formula  symmetry  functional  result
orthorhombic BZr  #62  r2SCAN  absolute value of eQV_zz/h at the boron nucleus 0.328 MHz; highest ν_NQR(B) 0.168 MHz
LaMg14Al  Amm2  r2SCAN  absolute value of eQV_zz/h at the aluminum nucleus 9.90 MHz; highest ν_NQR(Al) 2.97 MHz
monoclinic CsI4NaZn  #11  r²SCAN+rVV10  absolute value of eQV_zz/h at the sodium nucleus 1.52 MHz; highest ν_NQR(Na) 0.768 MHz; EFG tensor eigenvalue Vzz for Zn -0.86 ×10²¹ V/m²; asymmetry parameter of the electric field gradient at Zn 0.20; absolute value of eQV_zz/h at the zinc nucleus 2.55 MHz; highest ν_NQR(Zn) 0.758 MHz
tetragonal CrMoNi14  #123  r2SCAN  absolute value of eQV_zz/h at the chromium nucleus 0.152 MHz; highest ν_NQR(Cr) 0.076 MHz
hexagonal BiInPt2  #187  r2SCAN  absolute value of eQV_zz/h at the bismuth nucleus 95.1 MHz; highest ν_NQR(Bi) 15.9 MHz
orthorhombic CoSc2Zn  #63  r2SCAN  absolute value of eQV_zz/h at the cobalt nucleus 11.9 MHz; highest ν_NQR(Co) 2.37 MHz; EFG tensor eigenvalue Vzz for Zn 0.83 ×10²¹ V/m²; asymmetry parameter of the electric field gradient at Zn 0.26; absolute value of eQV_zz/h at the zinc nucleus 2.45 MHz; highest ν_NQR(Zn) 0.725 MHz
KZnScTe3  Cmcm  r²SCAN+rVV10  absolute value of eQV_zz/h at the zinc nucleus 5.65 MHz; highest ν_NQR(Zn) 1.51 MHz; EFG tensor eigenvalue Vzz for Sc 2.10 ×10²¹ V/m²; asymmetry parameter of the electric field gradient at Sc 0.26; absolute value of eQV_zz/h at the scandium nucleus 11.2 MHz; highest ν_NQR(Sc) 2.38 MHz
C13H17BrN2O  P21  r²SCAN+rVV10  absolute value of eQV_zz/h at the bromine nucleus 44.2 MHz; highest ν_NQR(Br) 23.4 MHz
monoclinic CoO8Os2Rb  #12  r²SCAN+U  absolute value of eQV_zz/h at the cobalt nucleus 95.3 MHz; highest ν_NQR(Co) 20.0 MHz
Ni2Pt3Cu  P4/mmm  r2SCAN  absolute value of eQV_zz/h at the copper nucleus 3.21 MHz; highest ν_NQR(Cu) 1.61 MHz
orthorhombic MoNi4Ru  #63  r2SCAN  absolute value of eQV_zz/h at the ruthenium nucleus 24.6 MHz; highest ν_NQR(Ru) 7.02 MHz
orthorhombic Ba2MnP2  #72  r²SCAN+rVV10  absolute value of eQV_zz/h at the manganese nucleus 9.29 MHz; highest ν_NQR(Mn) 2.73 MHz; EFG tensor eigenvalue Vzz for P -0.38 ×10²¹ V/m²; asymmetry parameter of the electric field gradient at P 0.45
Tl2BiSbSe4  Imma  r²SCAN+rVV10  absolute value of eQV_zz/h at the antimony nucleus 34.2 MHz; highest ν_NQR(Sb) 10.2 MHz
ScCoGe  P4/nmm  r2SCAN  absolute value of eQV_zz/h at the cobalt nucleus 30.9 MHz; highest ν_NQR(Co) 6.62 MHz; EFG tensor eigenvalue Vzz for Ge -1.05 ×10²¹ V/m²; asymmetry parameter of the electric field gradient at Ge 0.00; absolute value of eQV_zz/h at the germanium nucleus 4.96 MHz; highest ν_NQR(Ge) 0.827 MHz
rhombohedral F15VZr3  #167  r²SCAN+U  absolute value of eQV_zz/h at the vanadium nucleus 10.3 MHz; highest ν_NQR(V) 2.21 MHz
orthorhombic Al3Au2HfRhZr2  #38  r2SCAN  absolute value of eQV_zz/h at the zirconium nucleus 22.8 MHz; highest ν_NQR(Zr) 6.34 MHz; EFG tensor eigenvalue Vzz for Rh -6.05 ×10²¹ V/m²; asymmetry parameter of the electric field gradient at Rh 0.05
orthorhombic BCuIr  #43  r2SCAN  absolute value of eQV_zz/h at the boron nucleus 1.19 MHz; highest ν_NQR(B) 0.644 MHz
BaTiSi2O7  C2  r2SCAN  absolute value of eQV_zz/h at the titanium nucleus 39.8 MHz; highest ν_NQR(Ti) 8.48 MHz; EFG tensor eigenvalue Vzz for Si -3.84 ×10²¹ V/m²; asymmetry parameter of the electric field gradient at Si 0.54
Rb2NiPt2S4  Fmmm  r²SCAN+rVV10  absolute value of eQV_zz/h at the nickel nucleus 51.2 MHz; highest ν_NQR(Ni) 25.9 MHz; EFG tensor eigenvalue Vzz for S 4.27 ×10²¹ V/m²; asymmetry parameter of the electric field gradient at S 0.96; absolute value of eQV_zz/h at the sulfur nucleus 7.17 MHz; highest ν_NQR(S) 4.09 MHz
hexagonal In3TiZr5  #193  r2SCAN  absolute value of eQV_zz/h at the indium nucleus 96.8 MHz; highest ν_NQR(In) 16.1 MHz
monoclinic LaSe3Zr  #12  r²SCAN+rVV10  absolute value of eQV_zz/h at the zirconium nucleus 17.0 MHz; highest ν_NQR(Zr) 5.07 MHz
tetragonal Au4Ba2Ge3Sb  #115  r2SCAN  absolute value of eQV_zz/h at the antimony nucleus 190 MHz; highest ν_NQR(Sb) 56.9 MHz
monoclinic CrNO  #12  r2SCAN  absolute value of eQV_zz/h at the oxygen nucleus 1.75 MHz; highest ν_NQR(O) 0.473 MHz; EFG tensor eigenvalue Vzz for N 5.42 ×10²¹ V/m²; asymmetry parameter of the electric field gradient at N 0.13; absolute value of eQV_zz/h at the nitrogen nucleus 2.68 MHz; highest ν_NQR(N) 2.10 MHz
MgMnZrS4  Imma  r2SCAN  absolute value of eQV_zz/h at the manganese nucleus 23.0 MHz; highest ν_NQR(Mn) 6.89 MHz; EFG tensor eigenvalue Vzz for Zr -3.78 ×10²¹ V/m²; asymmetry parameter of the electric field gradient at Zr 0.23; absolute value of eQV_zz/h at the zirconium nucleus 16.1 MHz; highest ν_NQR(Zr) 4.77 MHz
orthorhombic Fe14GaGe  #65  r2SCAN  absolute value of eQV_zz/h at the germanium nucleus 13.7 MHz; highest ν_NQR(Ge) 2.21 MHz
Cs6OCl4  R-3c  r²SCAN+rVV10  absolute value of eQV_zz/h at the oxygen nucleus 0.083 MHz; highest ν_NQR(O) 0.025 MHz
SrCaBi2  P4/mmm  r²SCAN+rVV10  absolute value of eQV_zz/h at the calcium nucleus 0.816 MHz; highest ν_NQR(Ca) 0.175 MHz; EFG tensor eigenvalue Vzz for Bi -56.7 ×10²¹ V/m²; asymmetry parameter of the electric field gradient at Bi 0.28; absolute value of eQV_zz/h at the bismuth nucleus 579 MHz; highest ν_NQR(Bi) 95.9 MHz
tetragonal AuBaPZn2  #107  r2SCAN  absolute value of eQV_zz/h at the zinc nucleus 8.05 MHz; highest ν_NQR(Zn) 2.37 MHz; EFG tensor eigenvalue Vzz for P 2.49 ×10²¹ V/m²; asymmetry parameter of the electric field gradient at P 0.00
tetragonal Cu2O2SSeY2  #99  r2SCAN  absolute value of eQV_zz/h at the oxygen nucleus 0.681 MHz; highest ν_NQR(O) 0.202 MHz; EFG tensor eigenvalue Vzz for Se 4.88 ×10²¹ V/m²; asymmetry parameter of the electric field gradient at Se 0.00; EFG tensor eigenvalue Vzz for S -1.94 ×10²¹ V/m²; asymmetry parameter of the electric field gradient at S 0.00
rhombohedral As2Co2EuO8  #148  r²SCAN+U  absolute value of eQV_zz/h at the cobalt nucleus 106 MHz; highest ν_NQR(Co) 22.6 MHz; EFG tensor eigenvalue Vzz for As -7.55 ×10²¹ V/m²; asymmetry parameter of the electric field gradient at As 0.00; absolute value of eQV_zz/h at the arsenic nucleus 56.7 MHz; highest ν_NQR(As) 28.4 MHz
triclinic C26H22Br2N2O2  #2  r²SCAN+rVV10  absolute value of eQV_zz/h at the nitrogen nucleus 1.60 MHz; highest ν_NQR(N) 1.36 MHz; EFG tensor eigenvalue Vzz for Br 6.48 ×10²¹ V/m²; asymmetry parameter of the electric field gradient at Br 0.26; absolute value of eQV_zz/h at the bromine nucleus 48.4 MHz; highest ν_NQR(Br) 24.4 MHz
orthorhombic AlMoO4Zn  #63  r²SCAN+U  absolute value of eQV_zz/h at the aluminum nucleus 6.22 MHz; highest ν_NQR(Al) 1.83 MHz; EFG tensor eigenvalue Vzz for Mo -7.54 ×10²¹ V/m²; asymmetry parameter of the electric field gradient at Mo 0.38; absolute value of eQV_zz/h at the molybdenum nucleus 4.01 MHz; highest ν_NQR(Mo) 1.17 MHz